First-principles data

| Compound | Space group | Method | g(E$_{F}$) [per eV per atom] |
|---|---|---|---|
| tetragonal Sr-La-Ag compound SrLa$_{2}$Ag$_{3}$ | #123 | r²SCAN | 0.79 |
| Zr4AuC2 | Cmcm | r²SCAN | 0.55 |
| VCo2Ni | P4/mmm | r²SCAN | 0.37 |
| Au3InSn2 | I4/mmm | r²SCAN | 0.42 |
| Y4AlTeSe2 | P2/m | r2SCAN+rVV10 | 0.38 |
| MnFe5 | Cm | r²SCAN | 0.67 |
| orthorhombic Sc-Ru-In compound Sc$_{2}$Ru$_{2}$In | #71 | r²SCAN | 0.48 |
| rhombohedral Hf-Pt-Au compound Hf$_{2}$Pt$_{3}$Au$_{3}$ | #155 | r²SCAN | 0.41 |
| monoclinic V-Ni-Al compound VNi$_{6}$Al$_{3}$ | #11 | r²SCAN | 0.57 |
| monoclinic Ta-Pd-Cu compound TaPd$_{2}$Cu$_{2}$ | #12 | r²SCAN | 0.28 |
| monoclinic Sr$_{6}$PS$_{2}$Br$_{3}$ | #12 | r2SCAN+rVV10 | 0.36 |
| orthorhombic Cs-Li-Tl-Bi compound Cs$_{2}$LiTlBi$_{2}$ | #72 | r2SCAN+rVV10 | 0.059 |
| tetragonal Sc-Co-Ni compound Sc$_{5}$CoNi$_{4}$ | #123 | r²SCAN | 0.62 |
| tetragonal Pt-Co-Al compound Pt$_{2}$CoAl | #139 | r²SCAN | 0.25 |
| monoclinic Sr-Ag-Sn compound SrAgSn$_{4}$ | #11 | r²SCAN | 0.40 |
| hexagonal indium tantalum sulfide (InTa$_{4}$S$_{8}$) | #194 | r²SCAN | 0.39 |
| tetragonal calcium antimonide (Ca$_{2}$Sb) | #129 | r2SCAN+rVV10 | 0.12 |
| Fe4Ni3 | I4/mmm | r²SCAN | 0.94 |
| cubic lithium copper silicide (LiCu$_{2}$Si) | #225 | r²SCAN | 0.22 |
| TiCoGa5 | P4/mmm | r²SCAN | 0.35 |
| YSc2Pt | Immm | r²SCAN | 1.07 |
| orthorhombic copper manganese gallium selenide (Cu$_{3}$MnGa$_{2}$Se$_{6}$) | #43 | r²SCAN | 0.25 |
| tetragonal Ti-V-Au compound TiVAu | #129 | r²SCAN | 1.01 |
| tetragonal Ti-Co-Ga compound Ti$_{5}$Co$_{4}$Ga | #123 | r²SCAN | 0.47 |